DFT results

With HSE06, we obtain for InAlBSb3 (Imm2, no. 44) (remark: doubtful) a computed Eg (direct) of 0.233 eV.
With r2SCAN, we obtain for a K2HgTe2(010) slab (C2/m, no. 12) (14.1 Å thin film) a computed Eg (direct) of 2.094 eV.
With HSE06, we obtain for a half-Heusler ScNiBi(110) slab (10.9 Å thin film) a computed Eg (direct) of 0.258 eV.
Calculations on SnZrO3 (R-3) with r2SCAN yield a computed Eg (direct) of 3.206 eV.
With r2SCAN, we obtain for a Mg2Cd2HgS5(010) slab (Cm, no. 8) (8.2 Å thin film) a computed Eg (direct) of 2.432 eV.
With HSE06, we obtain for Ti2Pd2GaSb (I-42d, no. 122) a computed Eg (direct) of 0.856 eV and an orientationally averaged effective hole mass (harmonic average) of 0.871 mₑ.
Calculations on the (100) surface of In3Al2P4As (Imm2) (8.1 Å film) with r2SCAN yield a computed Eg (direct) of 1.915 eV.
Calculations on In7GaSe5S3 (Pm) with PBEsol+D3(BJ) yield a computed Eg (direct) of 0.573 eV.
With HSE06, we obtain for a CuAsSe(100) slab (Pnma, no. 62) (17.4 Å thin film) (remark: doubtful) a computed Eg (direct) of 0.242 eV.
Calculations on the (11-20) surface of Sr2CN2F2 (P-3m1) (8.0 Å film) with HSE06 yield a computed Eg (direct) of 3.787 eV.
Calculations on a Zn5S2SeTe2(100) slab (I-4m2, no. 119) (6.1 Å thin film) with HSE06 yield a computed Eg (direct) of 2.142 eV.
Calculations on a nanosheet of PtSSe (Cm, no. 8) (2 layers thick) with HISS+SOC yield a computed Eg (direct) of 1.776 eV.
Calculations on the (100) face of La2Se3 (lanthanum sesquiselenide) (P21/m, no. 11) (8.2 Å thin film) with OFR2 yield a computed Eg (direct) of 1.685 eV. When bulk La2Se3 (I-43d) is measured, the band gap is 2.3 eV.
With r2SCAN+D3(BJ), we obtain for an In4AlN5(010) slab (Cm, no. 8) (5.1 Å thin film) a computed Eg (direct) of 0.732 eV.
Calculations on the (110) face of BaSiF6 (barium fluorosilicate) (Fm-3m, no. 225) (12.1 Å thin film) with HSE06 yield a computed Eg (direct) of 7.023 eV.
With PBEsol, we obtain for a (001)-oriented film of Sr2Sn (thickness ≈ 10 Å, Ca substituted for the outermost Sr) a computed Eg (direct) of 0.325 eV.
Calculations on YScN2 (I41/amd, no. 141) with HSE06 yield a computed Eg (direct) of 0.997 eV.
With revTPSS, we obtain for the (001) surface of AlSiP3 (Pnma) (9.1 Å film) a computed Eg (direct) of 0.654 eV.
With HSE06, we obtain for an In4AlAs3Sb2(010) slab (Cm, no. 8) (6.5 Å thin film) a computed Eg (direct) of 1.110 eV.
Calculations on a CaAlSiH(11-20) slab (P3m1, no. 156) (4.1 Å thin film) with HSE12 yield a computed Eg (direct) of 1.765 eV.
With HISS+SOC, we obtain for Pb5CdS6 (C2/m, no. 12) a computed Eg (direct) of 1.121 eV and an orientationally averaged effective hole mass (harmonic average) of 0.360 mₑ.
With HSE06, we obtain for a stannite CuZn2InS4(100) slab (I-42m, no. 121) (8.1 Å thin film) a computed Eg (direct) of 2.531 eV.
With HSE06, we obtain for a zinc metagermanate ilmenite(10-11) slab (8.2 Å thin film) a computed Eg (direct) of 3.586 eV.
With PBEsol, we obtain for the (11-20) surface of BaSrBiAt (R3m) (10.0 Å film) a computed Eg (direct) of 0.730 eV.
With HSE06, we obtain for a Gd2S3-type scandia(100) slab (11.2 Å thin film) a computed Eg (direct) of 4.273 eV. Measurements on bulk Sc2O3 (cubic, Ia-3) find a band gap of 6.0 eV.
Calculations on a Ga4AlN3P2(100) slab (C2, no. 5) (7.7 Å thin film) with HISS (remark: doubtful: the cells may differ in a second way, such as a distortion that only some of them made, so their differences needn't come from the stated change) yield a computed Eg (direct) of 1.959 eV.
Calculations on a Ba3MoO6(010) slab (C2/m, no. 12) (6.0 Å thin film) with HSE06 yield a computed Eg (direct) of 3.568 eV.
With SCAN+rVV10, we obtain for a nanosheet of Hf3SnSe8 (P2/m, no. 10) (1L) a computed Eg (direct) of 0.615 eV.
With HSE06, we obtain for a chalcopyrite copper gallium telluride(110) slab (4.2 Å thin film) a computed Eg (direct) of 2.188 eV. As measured, bulk CuGaTe2 (chalcopyrite, I-42d) has a band gap of 1.2 eV (300 K).
With HSE06, we obtain for the (110) surface of RbAlO2 (I-42d) (4.0 Å film) a computed Eg (direct) of 3.900 eV.
Calculations on a CsNaPo(100) slab (P4/nmm, no. 129) (8.0 Å thin film) with HSE06 yield a computed Eg (direct) of 1.893 eV.
Calculations on CsBr (cesium bromide) (P63/mmc, no. 194) with HSE06 yield a computed Eg (direct) of 5.075 eV. Experiment gives CsBr (CsCl type, Pm-3m) a band gap of 7.3 eV (mostly low-temperature values).